DFT results

Calculations on SrNi₂SiGe (#107) with MACE-MPA-0 (machine-learned potential) (remark: without LO-TO splitting) yield a highest-frequency Γ mode without LO–TO splitting of 283 cm^-1. With MACE-MPA-0 (machine-learned potential), we obtain for Fe₄Pt₃Mn (#47) (remark: without LO-TO splitting) a highest-frequency Γ mode without LO–TO splitting of 231 cm^-1. Calculations on L12 titanium trialuminide with DFT (r2SCAN) (remark: without LO-TO splitting) yield a highest-frequency Γ mode without LO–TO splitting of 362 cm^-1. With EAM (force field), we obtain for CoPd₂Ni₅ (#65) (remark: without LO-TO splitting) a highest-frequency Γ mode without LO–TO splitting of 288 cm^-1. Calculations on CoCuAl₂ (#67) with DFT-PBEsol (remark: without LO-TO splitting) yield a highest-frequency Γ mode without LO–TO splitting of 523 cm^-1. With DFT-PBEsol, we obtain for Ba₂PdAg₃Ga₄ (#115) (remark: without LO-TO splitting) a highest-frequency Γ mode without LO–TO splitting of 192 cm^-1. With MACE-MPA-0 (machine-learned potential), we obtain for Ti₂MnIn (#123) (remark: doubtful: it relaxed to a cell whose proportions differ from the given one's by over 8%; without LO-TO splitting) a highest-frequency Γ mode without LO–TO splitting of 215 cm^-1. With DFT (r2SCAN), we obtain for K2Ta2Se3S (P3m1) (remark: without LO-TO splitting) a highest-frequency Γ mode without LO–TO splitting of 364 cm^-1. With DFT-PBEsol, we obtain for NbNi₂Al₃ (#123) (remark: without LO-TO splitting) a highest-frequency Γ mode without LO–TO splitting of 362 cm^-1. With MACE-MPA-0 (machine-learned potential), we obtain for CoNiGeSi (#6) (remark: without LO-TO splitting) a highest-frequency Γ mode without LO–TO splitting of 361 cm^-1. Calculations on YSbO4 (I41/amd) with DFT-PBEsol (remark: without LO-TO splitting) yield a highest-frequency Γ mode without LO–TO splitting of 806 cm^-1. Calculations on NaMg₃CdP₃ (#25) with PET-OMat-S (machine-learned potential) (remark: without LO-TO splitting) yield a highest-frequency Γ mode without LO–TO splitting of 342 cm^-1. With hybrid DFT (HSE06), we obtain for LaRuFeSi₂ (#119) (remark: without LO-TO splitting) a highest-frequency Γ mode without LO–TO splitting of 450 cm^-1. Calculations on Ta₂Mn₂FeAl (#63) with PET-OMat-S (machine-learned potential) (remark: without LO-TO splitting) yield a highest-frequency Γ mode without LO–TO splitting of 436 cm^-1. With PET-MAD-S 1.6 (machine-learned potential), we obtain for Hg₄AgAl₃ (#123) (remark: without LO-TO splitting) a highest-frequency Γ mode without LO–TO splitting of 198 cm^-1. Calculations on Sn₂Mn₃S₃Se₂ (#160) with PET-OMat-S (machine-learned potential) (remark: without LO-TO splitting) yield a highest-frequency Γ mode without LO–TO splitting of 297 cm^-1.